| formula | system | theory | isotropic ¹⁷O HFCC [MHz] | ¹⁷O anisotropic HFCC A$_{aniso}$ (A∥ = A$_{iso}$ + 2A_aniso) [MHz] | ¹⁷O quadrupole coupling constant [MHz] | Voronoi atomic spin population ρ [electrons] |
|---|---|---|---|---|---|---|
| baddeleyite-type hafnia | Nb–H complex (Nb$_{\mathrm{Hf}}$–H$_{\mathrm{i}}$), charge +1, spin 1/2, about C1 symmetry, nucleus: O with 1 Nb at 2.15 Å and 3 Hf at 2.16 to 2.24 Å, 2.15 Å from the atom with the most spin | DD-PBE0 on HSE06 geometries | -0.82 | -3.04 | 0.96 | 0.022 |